Computed values

formula	system	method	remark	surface excess stress per side of the slab, parallel to the 7.22 Å cell axis (negative if compressive) [N/m]	half the slab's total excess 2D stress perpendicular to the 7.22 Å lattice vector (tensile positive) [N/m]	magnitude of the excess shear stress per face along the 7.22 Å cell edge [N/m]
unsupported (111) nanosheet of 5 cation layers taken from the cubic P-43m polymorph of ZrO2	2 F in place of one O, substitution density 2 per 45 Å² on each surface	r2SCAN+rVV10	not checked against measurements; the film left that phase as it relaxed, and what it became depends on the search	2.18	1.83	0.00